DFT results

1. Sr2AuAg (space group P4/mmm): TM calculated band gap Eg 0.00 eV
2. Ga₂SrYZn₂ (space group P3̄m1): LDA (remark: without LO-TO splitting) highest Γ-point phonon frequency 229 cm⁻¹